When one Xe atom in SiO2 in a low-density amorphous state (at the bottleneck of one simulation cell, within a ring of 10 Si and 10 O, centered 2.88 Å from the nearest atom of the unperturbed glass, shortest contact Xe···O 3.08 Å) is calculated with rev-vdW-DF2 on r²SCAN+rVV10 geometries (remark: not checked against measurements; the glass is a bond-switching model; the top is approximate, as no saddle converged), the permeation barrier (highest point on the lowest-barrier path through the glass, relative to the free gas) is 0.31 eV and the ETS − E_min for diffusion (TS: highest point of the easiest path through the glass, min: lowest-energy site) is 0.67 eV.
We ran r²SCAN on r²SCAN+rVV10 geometries on one CO molecule in organosilica glass (SiCOH) with Si:CH3 = 3:2 (model composition Si27C18O45H54) (remark: not checked against measurements; the glass is a bond-switching model; in some cells a lower path may be missing, or the top is approximate, as no saddle converged, or one of the path's saddles is unconfirmed, so the barrier may be too low) and found that its activation energy for permeation, from the gas phase to the top of the easiest path through the glass (median of 5 cells) is 0.33 eV and its median Ea for diffusion (highest transition state on the easiest route through the glass vs. the most stable site, n = 5 cells) is 0.38 eV.
We ran rev-vdW-DF2 on r²SCAN+rVV10 geometries on one NO molecule in amorphous hydrogenated silicon carbonitride (a-SiCN:H) containing 39 at.% hydrogen (Si36N22C28H54 model) (remark: not checked against measurements; the glass is a bond-switching model; the search can miss sites where the gas takes an electron or reacts; in some cells the barrier is only a lower bound for its path, or the top is approximate, as no saddle converged) and found that its activation energy for permeation, from the gas phase to the top of the easiest path through the glass (median of 5 cells) is 0.26 eV and its median Ea for diffusion (highest transition state on the easiest route through the glass vs. the most stable site, n = 5 cells) is 0.55 eV.
We ran r²SCAN on r²SCAN+rVV10 geometries on one H2 molecule in amorphous hydrogenated silicon nitride (SiN:H) with 20 atomic percent hydrogen (simulation cell Si44N62H26) (remark: not checked against measurements; the glass is a bond-switching model) and found that its activation energy for permeation, from the gas phase to the top of the easiest path through the glass (median of 5 cells) is 1.02 eV and its median Ea for diffusion (highest transition state on the easiest route through the glass vs. the most stable site, n = 5 cells) is 0.90 eV.
When one NH3 molecule in carbon-doped oxide (SiCOH) with one CH3 per Si (amorphous Si22C22O33H66 model) (at the limiting aperture of a single model cell, centered 1.5 Å from the closest atom of the undeformed glass, with a nearest contact of 2.00 Å from diffusant H to network H) is calculated with PBE0-D3(BJ) on r²SCAN+rVV10 geometries (remark: not checked against measurements; the glass is a bond-switching model; one of the path's saddles is unconfirmed, so the barrier may be too low), the permeation barrier (highest point on the lowest-barrier path through the glass, relative to the free gas) is 0.29 eV and the ETS − E_min for diffusion (TS: highest point of the easiest path through the glass, min: lowest-energy site) is 0.64 eV.
When one Ar atom in amorphous SiO2 containing one OH for every six silicon atoms (simulated as Si36O75H6) (at the bottleneck of one simulation cell, within a ring of 12 Si and 12 O, centered 2.28 Å from the nearest atom of the unperturbed glass, shortest contact Ar···O 2.77 Å) is calculated with r²SCAN on r²SCAN+rVV10 geometries (remark: not checked against measurements; the glass is a bond-switching model), the permeation barrier (highest point on the lowest-barrier path through the glass, relative to the free gas) is 0.60 eV and the ETS − E_min for diffusion (TS: highest point of the easiest path through the glass, min: lowest-energy site) is 0.71 eV.
When one CH4 molecule in hybrid organosilica glass (SiCOH) with CH2 substituted for one in four bridging oxygens (simulation cell Si32C16O48H32) (at the limiting aperture of a single model cell, centered 1.63 Å from the closest atom of the undeformed glass, with a nearest contact of 1.97 Å from diffusant H to network H) is calculated with rev-vdW-DF2 on r²SCAN+rVV10 geometries (remark: not checked against measurements; the glass is a bond-switching model; one of the path's saddles is unconfirmed, so the barrier may be too low), the permeation barrier (highest point on the lowest-barrier path through the glass, relative to the free gas) is 0.42 eV and the ETS − E_min for diffusion (TS: highest point of the easiest path through the glass, min: lowest-energy site) is 0.73 eV.
We ran rev-vdW-DF2 on r²SCAN+rVV10 geometries on one Kr atom in Si4O5N2 (amorphous) (one amorphous cell, at its Si8N3O5 ring bottleneck, nearest atom 1.86 Å from the center in the gas-free matrix, minimum penetrant–matrix distance Kr–O 2.57 Å) (remark: not checked against measurements; a learned potential made the glass) and found that its permeation barrier (highest point on the lowest-barrier path through the glass, relative to the free gas) is 1.90 eV and its ETS − E_min for diffusion (TS: highest point of the easiest path through the glass, min: lowest-energy site) is 1.79 eV.
When one Kr atom in HfO2 (amorphous) is calculated with r²SCAN on r²SCAN+rVV10 geometries (remark: not checked against measurements; a learned potential made the glass; in some cells the gas only turns or shifts at the saddle, or the barrier is only a lower bound for its path, or a lower path may be missing, or one of the path's saddles is unconfirmed, so the barrier may be too low), the activation energy for permeation, from the gas phase to the top of the easiest path through the glass (median of 5 cells) is 6.86 eV and the median Ea for diffusion (highest transition state on the easiest route through the glass vs. the most stable site, n = 5 cells) is 4.06 eV.
We ran r²SCAN+rVV10 on one H2O molecule in amorphous hydrogenated silicon carbonitride (a-SiCN:H) containing 21 at.% hydrogen (Si46N32C26H28 model) (remark: not checked against measurements; the glass is a bond-switching model; for the intact gas, which may also react with the glass; may be too low, as a cell with no path isn't counted; in some cells a lower path may be missing) and found that its activation energy for permeation, from the gas phase to the top of the easiest path through the glass (median of 4 cells) is 0.95 eV, its permeation activation energy EP including zero-point energy (highest point of the easiest path across the glass, gas-phase reference, 4-cell median) is 1.05 eV, its median Ea for diffusion (highest transition state on the easiest route through the glass vs. the most stable site, n = 4 cells) is 1.69 eV and its E_top − E_site for diffusion, ZPE included (highest point of the easiest path through the glass above the lowest-energy site, 4-cell median) is 1.70 eV.
When one Xe atom in borophosphosilicate glass with a 3:2:14 molar ratio of boron to phosphorus to silicon (model composition Si28B6P4O75) (at the bottleneck of one simulation cell, in a ring of 7 Si, 1 B, 3 P and 11 O atoms, centered 2.22 Å from the nearest atom of the unperturbed glass, shortest contact Xe–O 2.84 Å) is calculated with r²SCAN on r²SCAN+rVV10 geometries (remark: not checked against measurements; the glass is a bond-switching model), the permeation barrier (highest point on the lowest-barrier path through the glass, relative to the free gas) is 1.96 eV and the ETS − E_min for diffusion (TS: highest point of the easiest path through the glass, min: lowest-energy site) is 1.72 eV.
When one triplet O2 molecule in phosphorus-doped oxide (PSG) with 1 P per 8 Si (Si32P4O74 cell) (at the limiting aperture of a single model cell, centered 2.11 Å from the closest atom of the undeformed glass, with a nearest contact of 2.49 Å from diffusant O to network O) is calculated with PBE0-D3(BJ) on r²SCAN+rVV10 geometries (remark: not checked against measurements; the glass is a bond-switching model; the search can miss sites where the gas takes an electron or reacts), the permeation barrier (highest point on the lowest-barrier path through the glass, relative to the free gas) is 0.66 eV and the ETS − E_min for diffusion (TS: highest point of the easiest path through the glass, min: lowest-energy site) is 0.90 eV.
We ran r²SCAN on r²SCAN+rVV10 geometries on one H2 molecule in a-C:H with a hydrogen content of 36 at.% (simulation cell C96H54) (at the limiting aperture of a single model cell, centered 1.69 Å from the closest atom of the undeformed glass, with a nearest contact of 1.77 Å from diffusant H to network H) (remark: the same calculation in r2SCAN+rVV10 missed its lab check on average over such films; the glass is a bond-switching model) and found that its permeation barrier (highest point on the lowest-barrier path through the glass, relative to the free gas) is 0.71 eV and its ETS − E_min for diffusion (TS: highest point of the easiest path through the glass, min: lowest-energy site) is 0.71 eV.
We ran r²SCAN+rVV10 on one Ar atom in Al2O3 (amorphous) (at one supercell's bottleneck, with a closest Ar–Al contact of 2.37 Å and its centre 2.03 Å from the nearest atom of the empty host) (remark: not checked against measurements; a learned potential made the glass; bonds of the glass change; the gas only turns or shifts at the saddle) and found that its permeation barrier (highest point on the lowest-barrier path through the glass, relative to the free gas) is 4.69 eV, its ETS − E_min for diffusion (TS: highest point of the easiest path through the glass, min: lowest-energy site) is 2.97 eV and its ZPE correction to the activation energy of permeation is 0.03 eV.
We ran r²SCAN+rVV10 on one Ar atom in Si3N4 (amorphous) (diffusion bottleneck in one simulation cell, ring of 5 Si + 5 N, center 2.03 Å from the nearest unperturbed host atom, closest contact d(Ar–Si) = 2.40 Å) (remark: not checked against measurements; a learned potential made the glass; bonds of the glass change) and found that its permeation barrier (highest point on the lowest-barrier path through the glass, relative to the free gas) is 6.76 eV, its ETS − E_min for diffusion (TS: highest point of the easiest path through the glass, min: lowest-energy site) is 5.83 eV and its ZPE correction to the activation energy of permeation is 0.04 eV.
We ran rev-vdW-DF2 on r²SCAN+rVV10 geometries on one triplet O2 molecule in organosilicate glass (SiCOH) with one methyl group to three Si (modelled as Si30C10O55H30) (at one cell's bottleneck, in a ring of 8 Si and 8 O atoms, centred 1.38 Å from the nearest atom of the undisturbed glass, closest contact O to H 2.36 Å) (remark: not checked against measurements; the glass is a bond-switching model; the search can miss sites where the gas takes an electron or reacts) and found that its permeation barrier (highest point on the lowest-barrier path through the glass, relative to the free gas) is 0.54 eV and its ETS − E_min for diffusion (TS: highest point of the easiest path through the glass, min: lowest-energy site) is 0.75 eV.
We ran rev-vdW-DF2 on r²SCAN+rVV10 geometries on one H2O molecule in hydrogenated amorphous silicon, with 10% H (modelled as H12Si108) (at one cell's bottleneck, in a ring of 16 Si atoms, centred 1.42 Å from the nearest atom of the undisturbed glass, closest contact H to H 1.39 Å) (remark: not checked against measurements; a learned potential made the glass; for the intact gas, which may also react with the glass; one of the path's saddles is unconfirmed, so the barrier may be too low) and found that its permeation barrier (highest point on the lowest-barrier path through the glass, relative to the free gas) is 0.98 eV and its ETS − E_min for diffusion (TS: highest point of the easiest path through the glass, min: lowest-energy site) is 1.24 eV.
We ran PBE0-D3(BJ) on r²SCAN+rVV10 geometries on one He atom in amorphous Si2N2O (at one cell's bottleneck, in a ring of 6 Si, 4 N and 2 O atoms, centred 1.88 Å from the nearest atom of the undisturbed glass, closest contact He to O 2.02 Å) (remark: not checked against measurements; a learned potential made the glass) and found that its permeation barrier (highest point on the lowest-barrier path through the glass, relative to the free gas) is 1.14 eV and its ETS − E_min for diffusion (TS: highest point of the easiest path through the glass, min: lowest-energy site) is 1.16 eV.
We ran PBE0-D3(BJ) on r²SCAN+rVV10 geometries on one Ar atom in amorphous Si-O-C network in which 9% of the atoms are C and none are H (model stoichiometry Si42C10O64) (one amorphous cell, at its Si6C1O5 ring bottleneck, nearest atom 1.79 Å from the center in the gas-free matrix, minimum penetrant–matrix distance Ar–O 2.44 Å) (remark: not checked against measurements; the glass is a bond-switching model) and found that its permeation barrier (highest point on the lowest-barrier path through the glass, relative to the free gas) is 3.09 eV and its ETS − E_min for diffusion (TS: highest point of the easiest path through the glass, min: lowest-energy site) is 3.36 eV.
We ran r²SCAN+rVV10 on one Ne atom in HfSiO4 (amorphous) (one amorphous cell, at its Hf2Si4O6 ring bottleneck, nearest atom 1.85 Å from the center in the gas-free matrix, minimum penetrant–matrix distance Ne–O 2.29 Å) (remark: not checked against measurements; a learned potential made the glass) and found that its permeation barrier (highest point on the lowest-barrier path through the glass, relative to the free gas) is 0.79 eV, its ETS − E_min for diffusion (TS: highest point of the easiest path through the glass, min: lowest-energy site) is 0.93 eV and its ZPE correction to the activation energy of permeation is 0.03 eV.